Computed values

Within rigid-ion Morse (force field), Li₂O₄SrTi (I-42m) is found to have a Voigt–Reuss–Hill shear modulus of 35.82 GPa, an aggregate Young's modulus Y (VRH) of 93.85 GPa, an elastic modulus C11 of 176.1 GPa, an elastic modulus C12 of 68.65 GPa, an elastic modulus C13 of 49.81 GPa and an elastic modulus C33 of 94.75 GPa.
Within SevenNet-l3i5 (machine-learned potential), Ga₂SrYZn₂ (P-3m1) is found to have a formation energy of -0.51 eV/atom.
Within DFT-r2SCAN, FeO₆Y₂Zn (R-3) (on the lattice of La2FeZnO6) (remark: doubtful) is found to have a lowest optical-branch frequency at the BZ center (negative for an imaginary mode) of -151.3 cm^-1.
Within DFT-r2SCAN, Al₃As₂GaGeSe (Cm) is found to have a Γ-point frequency of the computational cell's topmost phonon branch of 383.6 cm^-1 and a ΔH_mix relative to Ga₄GeAs₂Se (I-42m) and Al₄GeAs₂Se (I-42m) of 0.295 meV per atom.
Within DFT-HSE06, ordered Ca₂NCl₀.₅I₀.₅ (P-6m2) (-3% uniaxial strain along [11-20], other dimensions held) (remark: without LO-TO splitting) is found to have an ω_max(Γ) of 517 cm^-1.
Within DFT-r2SCAN, ordered In₀.₈Ga₀.₂P₀.₈Sb₀.₂ (R3m) (remark: without LO-TO splitting) is found to have an ω_max(Γ) of 349 cm^-1.
Al₅As₃InSb₃ (P3m1) (-1% biaxial strain in the (11-20) plane) was studied in DFT-HSE06, where its out-of-plane strain normal to (11-20) equals 0.636 %.
Within SevenNet-l3i5 (machine-learned potential), Al₂As₃In₃N₂ (R3m) is found to have a lowest optical-branch frequency at the BZ center (negative for an imaginary mode) of 27.27 cm^-1.